Calculated properties

According to DFT-r2SCAN, L12 FePt3 (space group Pm-3m) has an unscreened free-electron (Drude) plasma energy of 4.28 eV, a −ε1/ε2 at 633 nm of 0.46, a solar-weighted absorptance of an optically thick sample of 29 %, a visible light transmittance of a 10 nm film of 11 % and an average interband contribution to Im(ε) in the 800–2500 nm range of 67.

According to r2SCAN+rVV10, BaSrSnSe4 (space group Ama2) has a principal component of the electric field gradient at the barium site of -8.20 ×10²¹ V/m², an electric field gradient asymmetry η at the barium nucleus of 0.13, an absolute value of the nuclear quadrupole coupling constant of barium of 46.8 MHz, a maximum barium nuclear quadrupole resonance (NQR) frequency of 23.5 MHz, a principal component of the electric field gradient at the strontium site of -7.32 ×10²¹ V/m² and an electric field gradient asymmetry η at the strontium nucleus of 0.12.